1. a Si dangling bond (backed by two Si and one Ge) near the interface of SiO2 on Si0.75Ge0.25(110) strained to Si, 0.9 Å into the Si0.75Ge0.25 from interface 2: HISS (remark: one site in one model; shallow levels aren't counted) stable defect charge at EF − EV = 0, with EV that of Si₀.₇₅Ge₀.₂₅ 1 e, stable charge state at the CBM of Si₀.₇₅Ge₀.₂₅ 0.00 e
2. Ge vacancy close to the interface of a Si₀.₇₅Ge₀.₂₅ epilayer pseudomorphically strained to Si(001), 7.6 Å from interface 1 on the Si₀.₇₅Ge₀.₂₅ side, at a site with 2 Ge and 2 Si nearest neighbours: HISS (remark: one site in one model; shallow levels aren't counted; a nearby site is lower; a lower state of another sort isn't counted) stable defect charge at EF − EV = 0, with EV that of Si₀.₇₅Ge₀.₂₅ 1 e, stable charge state at the CBM of Si₀.₇₅Ge₀.₂₅ -2 e
3. interstitial H near the interface of HfO2/SiO2 on Si0.75Ge0.25(001) strained to Si, 1.0 Å into the Si0.75Ge0.25 from interface 1, the upper (001) face of Si0.75Ge0.25 against SiO2, bonded to 2 Si at charge +1, bonded to 1 Si at charge -1: HISS (remark: one site in one model; shallow levels aren't counted; probably a metastable form; its depth differs with its charge) stable defect charge at EF − EV = 0, with EV that of Si₀.₇₅Ge₀.₂₅ 1 e, stable charge state at the CBM of Si₀.₇₅Ge₀.₂₅ -1 e